First-principles data

* TiSiC2 (R3m): SOGGA εs 20.1
* Ga3NPSb (P3m1), +0.75% shear strain between [0001] and [11-20]: PBEsol (remark: without LO-TO splitting) maximum zone-center phonon frequency (no LO-TO splitting) 558 cm⁻¹
* Cu7Si (Fm-3m), -0.5% uniaxial strain along [110]: HSE06 (remark: without LO-TO splitting) maximum zone-center phonon frequency (no LO-TO splitting) 272 cm⁻¹
* CaNiGe (P4/nmm): r2SCAN (remark: without LO-TO splitting) maximum zone-center phonon frequency (no LO-TO splitting) 226 cm⁻¹